DFT results

## hexagonal K<sub>2</sub>Te<sub>2</sub> (potassium telluride) in P-62m, no. 189
r2SCAN+rVV10 results
electron mass (in the ab plane): 6.6 m_e
electron mass (along c): 0.086 m_e

## spinel Co<sub>2</sub>SiO<sub>4</sub>
r2SCAN+U results
effective density of valence states at 300 K: 1.5e+20 per cm³
distance to the next valence band of its spin: 0.21 eV
distance to the valence top of the other spin: 0.12 eV

## triclinic C<sub>20</sub>H<sub>22</sub>Cl<sub>2</sub>CuN<sub>2</sub>O<sub>2</sub> in P-1, no. 2
HSE06 results
calculated least direct gap: 2.98 eV

## Sr3CrP3 in Cmce
HSE06 results
calculated band gap: 0.6 eV

## rhombohedral Ga<sub>3</sub>Cm(BO<sub>3</sub>)<sub>4</sub> in R32, no. 155
r2SCAN results
other spins edge below the valence band top: 0.23 eV
other spins edge above the conduction band bottom: 0.68 eV

## monoclinic Cs<sub>2</sub>PbCeSe<sub>4</sub> (cesium lead cerium selenide) in P2/m, no. 10
r2SCAN+rVV10 results
mean Bader charge (Cs): 0.77 e
mean Bader charge (Pb): 0.96 e
mean Bader charge (Ce): 1.86 e
mean Bader charge (Se): -1.09 e

## orthorhombic intermetallic HfNbAl in Imma, no. 74
r2SCAN results
colour CIELAB (L*): 80
colour CIELAB (a*): 0.00
colour CIELAB (b*): 2
colour CIELAB (C*): 2

## tetragonal intermetallic Ba<sub>2</sub>YAg<sub>3</sub>Bi<sub>4</sub> in P-4m2, no. 115
r2SCAN+rVV10 results
resistivity times mean free path along worst axis: 91.1 ×10⁻¹⁶ Ω m²

## Ca3ScSe4 in P4/mmm
r2SCAN results
daylight through a 10 nm film: 94 %
width of hyperbolic range: 0.39 eV
mean interband ε2 from 800 to 2500 nm: 3.3

## orthorhombic intermetallic TaNiRuPd in Pmmm, no. 47
r2SCAN results
colour CIELAB (L*): 84
colour CIELAB (a*): 0.00
colour CIELAB (b*): 1
colour CIELAB (C*): 1

## monoclinic intermetallic ZrAu<sub>2</sub>Zn<sub>6</sub> in C2/m, no. 12
r2SCAN results
mean Bader charge (Zr): 1.56 e
mean Bader charge (Au): -1.07 e
mean Bader charge (Zn): 0.10 e

## triclinic PaBr<sub>11</sub> (protactinium bromide) in P-1, no. 2
r2SCAN+rVV10 results
mean Bader basin volume (Pa): 19.0 Å³
mean Bader basin volume (Br): 36.2 Å³

## monoclinic Ca<sub>2</sub>Ag<sub>2</sub>IrO<sub>6</sub> (calcium silver iridium oxide) in C2/m, no. 12
r2SCAN results
electrons per atom (filled shells, Ag 4d): 9.7
band centre from the valence band top (filled shells, Ag 4d): -2.68 eV
electrons per atom (filled shells, Ir 5d): 6.1
band centre from the valence band top (filled shells, Ir 5d): -5.13 eV
electrons per atom (filled shells, O 2p): 5.0
band centre from the valence band top (filled shells, O 2p): -3.16 eV

## orthorhombic Sr<sub>4</sub>CrN<sub>4</sub> (strontium chromium nitride) in Pnma, no. 62
r2SCAN results
mean Bader charge (Sr): 1.43 e
mean Bader charge (Cr): 1.10 e
mean Bader charge (N): -1.71 e

## tetragonal HfNiCuSi<sub>2</sub> (hafnium nickel copper silicide) in I-4m2, no. 119
r2SCAN results
permittivity at 633 nm (ε1): 5.0
permittivity at 633 nm (ε2): 21

## orthorhombic RbInBr<sub>2</sub> (rubidium indium bromide) in Pmmn, no. 59
HSE06 results
calculated least direct gap: 3.34 eV
calculated band gap with spin-orbit coupling: 3.23 eV